First-principles data

Calculations on Ru on the Ga site in rock salt GaN (1 in 16) with TM yield a M_tot per cell of 1.062 Bohr magnetons and a largest atomic spin magnetic moment of 0.737 Bohr magnetons.
With r²SCAN+rVV10, we obtain for the (001) face of intermetallic TaPt₂ (Cmcm, No. 63) (11.8 Å film) a WF of 5.1 eV.